First-principles data

## amorphous InZnO_x (In/Zn = 1/1), In atom (bonded to 6 O; 3.94 Å from the defect) at interstitial H (charge -1; as H on metal; nearest metals In at 1.8 Å, In at 2.7 Å, Zn at 2.9 Å, In at 2.9 Å and Zn at 3.5 Å)
r2SCAN results
remark: such values missed their lab check, which had only other elements; a learned potential made the glass; the structure isn't a minimum in HSE06; usually not the lowest form at this charge
quadrupole coupling C_Q of ¹¹⁵In: -402 MHz
field-gradient asymmetry η: 0.07

## amorphous oxide with a metal composition of In:Ga:Zn = 2:3:1, In atom (bonded to 6 O at 2.20 to 2.34 Å), defect-free, quenched sample 7
HSE06 on r²SCAN geometries results
remark: such values missed their lab check, which had only other elements; a learned potential made the glass; the sign means little, as η is near 1
quadrupole coupling C_Q of ¹¹⁵In: -161 MHz

## In2O3 (amorphous), In atom (bonded to 5 O at 2.00 to 2.33 Å), defect-free, quenched sample 5
r2SCAN results
remark: such values missed their lab check, which had only other elements; a learned potential made the glass
quadrupole coupling C_Q of ¹¹⁵In: -242 MHz
field-gradient asymmetry η: 0.39

## amorphous In-Ga oxide (In:Ga = 3:1), In atom (bonded to 6 O; 2.59 Å from the defect) at interstitial H (charge -1; as a hydroxyl; nearest metals In at 2.6 Å, In at 2.6 Å, In at 3.0 Å, In at 3.0 Å and Ga at 3.2 Å)
HSE06 on r²SCAN geometries results
remark: such values missed their lab check, which had only other elements; a learned potential made the glass; it may ionize in a larger cell; metals trap two of the electrons, and in HSE06 such forms are almost never as stable as charge +1; includes a lasting rearrangement of the glass
quadrupole coupling C_Q of ¹¹⁵In: 197 MHz

## amorphous oxide with a metal composition of In:Ga:Zn = 2:1:3, In atom (bonded to 5 O at 2.10 to 2.18 Å), defect-free, quenched sample 3
r2SCAN results
remark: such values missed their lab check, which had only other elements; a learned potential made the glass
quadrupole coupling C_Q of ¹¹⁵In: 206 MHz
field-gradient asymmetry η: 0.62

## amorphous InGaO_x (In/Ga = 1/2), In atom (bonded to 5 O; 2.55 Å from the defect) at an O vacancy with one H 3.6 Å away (charge -1; as H on metal; the missing O was bonded to 1 In and 2 Ga; the metals nearest to the vacant site are In at 1.5 Å, Ga at 1.7 Å, In at 2.5 Å, Ga at 3.0 Å and Ga at 3.3 Å)
HSE06 on r²SCAN geometries results
remark: such values missed their lab check, which had only other elements; a learned potential made the glass; metals trap two of the electrons, and in HSE06 such forms are almost never as stable as charge +1; the sign means little, as η is near 1
quadrupole coupling C_Q of ¹¹⁵In: 313 MHz

## amorphous InZnO_x (In/Zn = 5/1), In atom (bonded to 5 O at 2.04 to 2.22 Å), defect-free, quenched sample 3
HSE06 on r²SCAN geometries results
remark: such values missed their lab check, which had only other elements; a learned potential made the glass
quadrupole coupling C_Q of ¹¹⁵In: 256 MHz

## amorphous InZnO_x (In/Zn = 1/3), In atom (bonded to 6 O; 3.24 Å from the defect) at an O vacancy (charge +2; the missing O was bonded to 1 In and 3 Zn; nearest metals Zn at 2.3 Å, In at 2.3 Å, Zn at 2.6 Å, Zn at 2.7 Å and Zn at 2.7 Å)
HSE06 on r²SCAN geometries results
remark: such values missed their lab check, which had only other elements; a learned potential made the glass; the sign means little, as η is near 1
quadrupole coupling C_Q of ¹¹⁵In: 195 MHz